Calculated properties

## trirutile MgBi2O6, Au-on-Mg substitution (Au_{Mg}), on 1 of 4 sublattice sites
PBEsol+SOC results
remark: doubtful
net spin moment of the cell: 0.938 μB

## Y2Zn5Si (P21/m), neutral O interstitial (O_{i}), cell size N_atoms = 32
r2SCAN results
density of states within about 0.4 eV of the Fermi level: 0.316 states/eV per atom